DFT results

HISS run on regular Si-Si bond with added H near the interface of nitrided SiO2 on Si(001), at a depth of 1.2 Å in the Si from interface 1 (remark: one site in one model; the defect moves or rebonds away from this site; not checked against measurements) finished: Eb(H) at constant q = 0 (vs. free H atom, Eb > 0 means bound) = 1.52 eV
HSE run on In-site W complexed with added H near the boundary between amorphous Al2O3 and the (001) face of bixbyite In2O3, 3.7 Å away from interface 1, within the bixbyite In2O3 (remark: one site in one model; the passivant doesn't stay bonded at the defect; not checked against measurements) finished: Eb(H) at constant q = +3 (vs. free H atom, Eb > 0 means bound) = 2.20 eV, Eb(H) at constant q = +2 (vs. free H atom, Eb > 0 means bound) = 1.77 eV, binding energy EB of H (free-atom reference, εF = E_VBM of cubic bixbyite In2O3, positive for exothermic binding) = 4.29 eV, BE w.r.t. free H atom (positive = bound, midgap EF in bixbyite In2O3) = 2.99 eV, H binding energy relative to the gas-phase atom (positive when bound, electron chemical potential at the CBM of bixbyite In2O3) = 2.02 eV
HISS run on V_O–H complex near the a-Al2O3/a-In3GaZn2O8 interface, depth in a-In3GaZn2O8 = 2.6 Å, relative to interface 1 (remark: one site in one model; the defect moves or rebonds away from this site; a lower structure may be missing; the passivant doesn't stay bonded at the defect; not checked against measurements) finished: Eb(H) at constant q = +2 (vs. free H atom, Eb > 0 means bound) = 2.50 eV
r²SCAN run on an O vacancy with added H near the interface of amorphous SiO2 on amorphous InGaZnO4, 0.7 Å into the amorphous InGaZnO4 from interface 2 (remark: one site in one model; not checked against measurements) finished: Eb(H) at constant q = +1 (vs. free H atom, Eb > 0 means bound) = 4.37 eV
r²SCAN run on C dangling bond (backed by three Si, a C adatom over a second-layer C) with added H near the interface of SiO2 on the polar faces of 4H-SiC, depth 0.4 Å in a-SiO2 from interface 1, on Si-face 4H-SiC (0001) (remark: one site in one model; a lower structure may be missing; the same calculation in HSE06 missed its lab check) finished: Eb(H) at constant q = +1 (vs. free H atom, Eb > 0 means bound) = 2.21 eV, Eb(H) at constant q = 0 (vs. free H atom, Eb > 0 means bound) = 4.58 eV, E_bind relative to an isolated H atom (Fermi energy at the 4H-SiC VBM, positive for exothermic binding) = 2.58 eV, energy gain on capture of a neutral H atom from vacuum (Fermi level at the centre of the 4H-SiC gap, positive if exothermic) = 3.88 eV, H binding energy relative to the gas-phase atom (positive when bound, electron chemical potential at the 4H-SiC CBM) = 4.58 eV
r²SCAN run on Sn_In + H near the interface of amorphous HfO2 on amorphous In2O3, depth in a-In2O3 = 3.0 Å, relative to interface 1 (remark: one site in one model; includes a wider rearrangement of the stack; not checked against measurements) finished: Eb(H) at constant q = +3 (vs. free H atom, Eb > 0 means bound) = 3.74 eV, Eb(H) at constant q = +2 (vs. free H atom, Eb > 0 means bound) = 5.02 eV, energy required to remove the H atom to a free atom, with the Fermi level at the VBM of amorphous In2O3 = 4.80 eV
r²SCAN run on V_O–H complex near the a-Al2O3/a-InGa3Zn2O8 interface, depth in a-InGa3Zn2O8 = 0.3 Å, relative to interface 1 (remark: one site in one model; includes a wider rearrangement of the stack; a lower structure may be missing; the passivant doesn't stay bonded at the defect; its depth differs with its charge; not checked against measurements) finished: Eb(H) at constant q = +2 (vs. free H atom, Eb > 0 means bound) = 0.82 eV, energy required to remove the H atom to a free atom, with the Fermi level at the VBM of amorphous InGa3Zn2O8 = 4.78 eV, binding energy Eb referenced to an isolated H atom, positive for a bound state, for the Fermi level at the middle of the amorphous InGa3Zn2O8 band gap = 3.93 eV, H binding energy with EF at the conduction band edge of a-InGa3Zn2O8 (free-atom reference, positive = bound) = 3.07 eV